Calculated properties

At the r²SCAN+rVV10 level, Ba5O4F2 [P-3m1] shows a modulus of rigidity (G) of 31 GPa and a Young's modulus E of 82 GPa.
According to r²SCAN+D4, tetragonal Bi2O2Se [I4/mmm] has a modulus of rigidity (G) of 31 GPa and a Young's modulus E of 83 GPa. Measurements on it find a Young's modulus of 59.9 GPa.
According to r²SCAN+rVV10, triclinic TcTe7S4O28 [P1] has a modulus of rigidity (G) of 22 GPa and a Young's modulus E of 54 GPa.
At the GGA-PBEsol level, cubic HfRuIrIn [F-43m] shows a modulus of rigidity (G) of 107 GPa and a Young's modulus E of 276 GPa.
According to r²SCAN, Be3N2 [P63/mmc] has a modulus of rigidity (G) of 189 GPa and a Young's modulus E of 443 GPa.
According to r²SCAN+rVV10, monoclinic HfV2MoO10 [Pc] has a modulus of rigidity (G) of 32 GPa and a Young's modulus E of 77 GPa.
At the r²SCAN+D4 level, orthorhombic AgSbSe2 [Pnma] shows a modulus of rigidity (G) of 8 GPa and a Young's modulus E of 23 GPa.
At the r²SCAN level, tetragonal ordered ScSe0.8S0.2 [I4/m] shows a modulus of rigidity (G) of 49 GPa and a Young's modulus E of 123 GPa.
According to r²SCAN+rVV10, ScHfP2 [I41/amd] has a modulus of rigidity (G) of 86 GPa and a Young's modulus E of 211 GPa.
At the r²SCAN+rVV10 level, Sr4SiTeSe [Cc] shows a modulus of rigidity (G) of 22 GPa and a Young's modulus E of 53 GPa.
According to r²SCAN, CsSc7Ir4Pt4Al3Te2 [Pmmm] has a modulus of rigidity (G) of 40 GPa and a Young's modulus E of 100 GPa.
According to r²SCAN, Ge2SeS [Pmc21] has a modulus of rigidity (G) of 17 GPa and a Young's modulus E of 42 GPa.
At the r²SCAN level, BaHgSe2 [Pnma] shows a modulus of rigidity (G) of 14 GPa and a Young's modulus E of 37 GPa.
At the r²SCAN level, tetragonal ZrGa2Al [P4/mmm] shows a modulus of rigidity (G) of 44 GPa and a Young's modulus E of 117 GPa.
At the r²SCAN level, orthorhombic HoOF [Pnma] shows a modulus of rigidity (G) of 51 GPa and a Young's modulus E of 137 GPa.
According to r²SCAN, NaBiHf2O6 [R3] has a modulus of rigidity (G) of 72 GPa and a Young's modulus E of 181 GPa.
At the r²SCAN level, orthorhombic PbO2 [Pnma] shows a modulus of rigidity (G) of 31 GPa and a Young's modulus E of 74 GPa.
According to r²SCAN+rVV10, trigonal ordered Na1.5Li1.5Sb [P3m1] has a modulus of rigidity (G) of 19 GPa and a Young's modulus E of 46 GPa.
At the r²SCAN level, orthorhombic NaCrTiO4 [Pmmn] shows a modulus of rigidity (G) of 46 GPa and a Young's modulus E of 118 GPa.
According to r²SCAN+rVV10, orpiment (As2S3) [P21/c] has a modulus of rigidity (G) of 14 GPa and a Young's modulus E of 34 GPa. As measured, As2S3 (amorphous) has a shear modulus of 6 GPa and a Young's modulus of 16.3 GPa.
According to GGA-PBEsol, orthorhombic LaYO2 [Pnma] has a modulus of rigidity (G) of 25 GPa and a Young's modulus E of 70 GPa.
At the r²SCAN+U level, MnGa2O4 [Fd-3m] shows a modulus of rigidity (G) of 70 GPa and a Young's modulus E of 185 GPa.
At the r²SCAN+rVV10 level, monoclinic Hg5Cd12GeSe6S12 [Cm] shows a modulus of rigidity (G) of 11 GPa and a Young's modulus E of 30 GPa.
According to r²SCAN, orthorhombic Y3Sc7O14 [Amm2] has a modulus of rigidity (G) of 100 GPa and a Young's modulus E of 254 GPa.
According to r²SCAN+rVV10, orthorhombic Rb2CuVTe2Se2 [Fdd2] has a modulus of rigidity (G) of 5 GPa and a Young's modulus E of 15 GPa.
According to GGA-PBEsol, Ta11TcGe24 [C222] has a modulus of rigidity (G) of 116 GPa and a Young's modulus E of 283 GPa.
According to LDA, orthorhombic Nb5MoC6 [Cmcm] has a modulus of rigidity (G) of 211 GPa and a Young's modulus E of 525 GPa.
According to r²SCAN, orthorhombic Ba3ZrTi2N6 [Pmmn] has a modulus of rigidity (G) of 47 GPa and a Young's modulus E of 123 GPa.
At the r²SCAN level, D024 HfPd3 shows a modulus of rigidity (G) of 91 GPa and a Young's modulus E of 235 GPa.
At the r²SCAN level, Sr3Al2Si3O12 [Ia-3d] shows a modulus of rigidity (G) of 96 GPa and a Young's modulus E of 241 GPa.
At the r²SCAN level, tetragonal YRu2Ge2 [I4/mmm] shows a modulus of rigidity (G) of 67 GPa and a Young's modulus E of 175 GPa.
According to r²SCAN, rhombohedral NaAsTe [R-3] has a modulus of rigidity (G) of 7 GPa and a Young's modulus E of 18 GPa.